Computed values

Compound	Space group	Case	Method	Result
(11-20)-oriented SnSi3 surface	P3m1	4.0 Å thick hydrogen-passivated film	DFT-r2SCAN	valence band maximum below the vacuum level 5.66 eV
B2 TiCo	-	-	SevenNet-l3i5 (machine-learned potential)	cell volume per atom 13.2 Å³ per atom